Calculated properties

With r2SCAN+D3(BJ), we obtain for SnGeSe4 (space group C2/m) (+1.5% biaxial strain in the (100) plane) an E_strained − E_unstrained of 4.738 meV atom⁻¹ and an average in-plane stress (tensile positive) of 2.005 GPa.